At the r2SCAN level, rhombohedral HfSeS (R3m, #160) shows a ρ of 6.25 g/cm^3, a ΔE vs. competing phases of 5 meV per atom and an energy of cohesion of 5.62 eV per atom.

According to r2SCAN, CaMg2InN3 (P3m1) has a magnetic moment per atom of 0.00 Bohr magnetons per atom.

At the r²SCAN+rVV10 level, monoclinic MnUO4(CO3) (P2, #3) shows an average volume per atom of 13.4 A^3/atom.

At the r²SCAN+U level, orthorhombic CoAlCrO4 (Imma, #74) shows an enthalpy of formation of -2.48 eV per atom.

According to r²SCAN+rVV10 with independent particles and HSE06's gap, at long wavelengths, monoclinic Li2Sn3O7 (C2/m, #12) (gap: HSE06, wavelength: 589, thickness: 500) has a static refractive index in the independent-particle approximation of 1.85 and a Δn(ω→0) in the IPA of 0.116.

At the r2SCAN level, orthorhombic GdRe4GeB (Cmmm, #65) shows a bulk modulus of 241 GPa.

At the r2SCAN level, Ca4Mg7N8 (P3m1) shows a magnetic moment per atom of 0.00 Bohr magnetons per atom.

According to r2SCAN, orthorhombic HfTi2B4 (Immm, #71) has a magnetic moment per atom of 0.00 Bohr magnetons per atom.